Calculated properties

We ran r2SCAN+rVV10 on monoclinic Ba<sub>2</sub>Bi<sub>2</sub>O<sub>2</sub>S<sub>3</sub> (C2/m, #12) and found that its √⟨u_a²⟩ of O at 298 K is 0.106 Å, its rms displacement of O along the b axis at 298 K is 0.101 Å, its O c-axis RMS displacement at 298 K is 0.100 Å, its √⟨u_a²⟩ of S at 298 K is 0.111 Å, its rms displacement of S along the b axis at 298 K is 0.102 Å and its S c-axis RMS displacement at 298 K is 0.138 Å. When Pd3P2Se6S2 (P-3m1) is calculated with r2SCAN+rVV10, the S c-axis RMS displacement at 298 K is 0.114 Å and the S RMS displacement ⊥ c at 298 K is 0.191 Å.